| formula | space group | system | method | remark | defect formation energy [eV] |
|---|---|---|---|---|---|
| NiIrTiSc | F-43m, no. 216 | neutral Ti antisite on the Ir site (Ti_Ir), 32-atom cell, chemical potentials of the pure elements | r2SCAN+rVV10 | - | 2.51 |
| Tl3Fr2I5 | C2/m, no. 12 | neutral vacant Tl site (Va_Tl) (5-fold site), 30-atom cell, chemical potentials of the pure elements | DFT-r2SCAN | - | 1.99 |
| Co2FeHf3 | P-3m1, no. 164 | neutral vacant Co site (Va_Co) (site 3 of 3), 36-atom cell, chemical potentials of the pure elements | r2SCAN+rVV10 | doubtful: it includes the strain energy of another functional's geometry | 2.13 |
| MgZn3SeTe3 | Cm | neutral Se-on-Te antisite (next to 2 Mg and 2 Zn), 32-atom cell, from the pure elements | DFT-HSE06 | doubtful: it includes the strain energy of another functional's geometry | -0.76 |
| ScMnAlS4 | Imma | neutral Sc vacancy, 28-atom cell, from the pure elements | DFT-PBEsol | - | 5.48 |
| Mn2ZrHf3 | P4/mmm, no. 123 | neutral interstitial Hf (Hf_i), 24-atom cell, chemical potentials of the pure elements | DFT-r2SCAN | - | 5.12 |
| BiTl2AsTe4 | P2/m, no. 10 | neutral interstitial O atom (O_i), 32-atom cell, chemical potentials of the pure elements | optPBE-vdW | doubtful: it includes the strain energy of another functional's geometry | 0.17 |
| SnPb4S4Se | C2/m, no. 12 | neutral interstitial H atom (H_i), 30-atom cell, chemical potentials of the pure elements | r2SCAN+rVV10 | - | 1.56 |